Computed values

formula, symmetry, case, functional, change in volume [%]
CuO, P6₃/mmc, P = 0.5 GPa, PBE+D3(BJ), -1.337